DFT results

Task: estimate the LAK result for TaNbAsP [Cm] (remark: doubtful: it includes the strain energy of another functional's geometry).
Answer: ΔH_mix relative to TaNbP2 (Cm) and TaNbAs2 (Cm) 9.639 meV per atom